1. HgPtSb (space group P4/nmm), at 1.5 GPa: MACE-MPA-0 (machine-learned potential) volume 21.0 Å³ per atom